r²SCAN gives SrRuO3 (space group C2/m) (at 600 K) a κ_lat (a axis) of 3.2 W/(m·K), a b-axis lattice thermal conductivity of 8.5 W/(m·K) and a lattice thermal conductivity along the c axis of 3.7 W/(m·K).